monoclinic monocalcium aluminate (P21/m), element: Ca
functional: a learned potential, harmonic, on a structure that the potential relaxed and DFT didn't
MLIP-predicted lowest ω_opt(Γ) (< 0 if imaginary): 163 cm-1
highest zone-centre mode wavenumber from an ML force field neglecting LO/TO splitting: 769 cm-1
lowest phonon frequency at cell-doubling wavevectors from a machine-learning potential (negative if imaginary): 80 cm-1
most negative phonon frequency (MLIP, 0 if no imaginary modes): 0 cm-1
phonon ω_max (MLIP): 880 cm-1
average phonon frequency from a machine-learning interatomic potential: 453 cm-1

Ga2SiTe (I-42d)
functional: r2SCAN+rVV10
crystal elongation from the Wulff construction: 1.07
flatness of the equilibrium crystal habit: 1
Wulff area fraction of the main facet family: 36 %
Wulff-shape surface energy Σγ_hkl A_hkl/ΣA_hkl: 0.847 J/m2
ΔEf (5 nm particle): -0.013 eV per atom
Wulff shape sphericity Ψ: 0.97

Mg4ZnS5 (I-4m2)
functional: r²SCAN
shear modulus: 23 GPa
elastic modulus: 62 GPa

AlB2-type ZrB2 (P6/mmm)
functional: LDA
magnetization M: 0.00 μ_B/atom

cubic ordered Mg0.75Zn0.25Se (P-43m), neutral point defect V(Se)
functional: HSE
vacancy-induced Δμ_tot: 0.00 Bohr magnetons

cubic Li2CuGe (lithium copper germanide) (F-43m)
functional: r²SCAN
formation energy from the elements: -0.33 eV per atom

monoclinic La4Al6O15 (lanthanum aluminum oxide) (C2/c)
functional: r2SCAN+U, at the ground state's structure
estimated EC − E_5d(Ce³⁺): 0.32 eV

triclinic Mn24ClF47 (P1)
functional: r2SCAN+U
bulk modulus B: 79 GPa

tetragonal LiIr4Al3 intermetallic (I4/mmm), (100) facet
functional: r²SCAN
remark: on (100), O next to Ir and Li, H to Ir
Ea(H2O* dissociation, r2SCAN): 0.37 eV
TS energy for H2O bond scission calculated with the r2SCAN meta-GGA: -0.211 eV

hexagonal ScZr2N (scandium zirconium nitride) (P63/mmc)
functional: GGA-PBEsol
mass density: 5.62 g/cm^3
formation energy ΔEcp relative to the most competing phases: 108 meV atom⁻¹
electronic density of states at the Fermi level N(EF): 1.10 per eV per atom

rhombohedral TaVI6 (tantalum vanadium iodide) (R3), neutral point defect v(Ta), Ta-rich
functional: r²SCAN
energy of formation: 2.18 eV

tetragonal Hg24Zn7RhSe32 (mercury zinc rhodium selenide) (I-42m)
functional: r2SCAN+rVV10
formation energy from the elements: -0.34 eV per atom

Ti3AlO (Cmcm), (131) surface
functional: r²SCAN
surface energy σ: 2.02 J/m2

PtCd2In (P42/mnm)
functional: RPBE
remark: on (111)
potential of zero charge (RPBE): -0.96 V
Cdl (RPBE): 21.4 μF/cm²

monoclinic AgMg2InS4 (silver magnesium indium sulfide) (Cm), (001) facet
functional: r²SCAN
surface energy σ: 0.51 J/m2

triclinic Fe38O39 (iron oxide) (P-1)
functional: r2SCAN+U
shear modulus: 62 GPa
elastic modulus: 167 GPa

tetragonal Ca2PbGe2 (calcium lead germanide) (P4/mbm), (211) facet
functional: r²SCAN
vacuum work function: 3.67 eV

Li3LaAs2 (P-3m1)
functional: r2SCAN+rVV10
formation energy from the elements: -1.18 eV per atom

Zr5N4 (I4/m), (001) surface
functional: r²SCAN
vacuum work function: 2.65 eV

cubic HfWTc2 intermetallic (Fm-3m)
functional: r²SCAN
shear modulus: 128 GPa
elastic modulus: 331 GPa

cubic AgGa5O8 (silver gallium oxide) (F-43m)
functional: r2SCAN+rVV10, harmonic
lowest Γ-point optical phonon frequency (r2SCAN, negative if imaginary): 83 cm-1
highest zone-centre mode frequency from r²SCAN, neglecting LO–TO splitting: 784 cm-1
lowest cell-doubling phonon frequency (r2SCAN, negative if imaginary): -6 cm-1
phonon cutoff frequency from r2SCAN: 784 cm-1

tetragonal NdCu4Si2 (neodymium copper silicide) (P42/mnm), elements: metals
functional: r²SCAN
ΔE for the lowest-energy site swap of two unlike atoms: 0.91 eV

hexagonal GaTi4N3 (gallium titanium nitride) (P63/mmc), (10-12) facet
functional: GGA-PBEsol
vacuum work function: 3.35 eV

orthorhombic GeVO(PO4) (Pna21)
functional: HSE
formation energy from the elements: -2.11 eV per atom

YGaTeO6 (P-31c), (11-24) surface
functional: r²SCAN
surface energy σ: 1.32 J/m2

tetragonal Y5SnSe4 (yttrium tin selenide) (I4/m)
functional: r2SCAN+rVV10
formation energy from the elements: -1.84 eV per atom

ThCo2Ni3 (Cmmm), (100) surface
functional: r²SCAN
vacuum work function: 3.77 eV

Sc7Ir2S2 (Imm2), (013) surface
functional: r2SCAN+rVV10
surface energy σ: 1.31 J/m2

KAgZrS3 (Cmcm)
functional: r2SCAN+rVV10
average volume per atom: 22.5 Å³ per atom

orthorhombic La3Ni2Si3 (lanthanum nickel silicide) (Cmcm)
functional: r²SCAN
formation energy from the elements: -0.72 eV per atom

Zr2MoPd (P4/mmm)
functional: r2SCAN+rVV10
mass density: 8.71 g/cm^3
formation energy ΔEcp relative to the most competing phases: -8 meV atom⁻¹
atomisation energy per atom: 6.01 eV per atom
electronic density of states at the Fermi level N(EF): 0.61 per eV per atom

orthorhombic V3Mn4Al intermetallic (Pmmm)
functional: r²SCAN
bulk modulus B: 99 GPa